Calculated properties

| Formula | Space group | System | Functional | Result | experiment |
|---|---|---|---|---|---|
| Mg$_{2}$CdY$_{3}$Cu$_{3}$ intermetallic | Amm2, No. 38 | (001) biaxial strain, ε = -2.25% | r2SCAN+D3(BJ)-ATM | DOS near E$_{F}$ (about ±0.2 eV) 0.730 states/eV per atom; strain-induced change in total energy 7.647 meV/atom; mean biaxial stress (tension positive) -2.552 GPa | - |
| C$_{10}$H$_{6}$As$_{4}$S$_{4}$ | Fmmm, No. 69 | - | HSE06+D3(BJ) | formation energy 0.28 eV per atom | - |
| Bi1 Ge1 Sb1 Te4 | P2$_{1}$/m | - | r2SCANh | theoretical min. direct gap 0.991 eV | Bi1 Ge1 Sb1 Te4 (trigonal, R-3m): band gap 0.2 eV |
| Sc$_{6}$SiTe$_{4}$S | C2/m, No. 12 | - | r2SCAN+rVV10 | volume per atom 23.3 Å3/atom | - |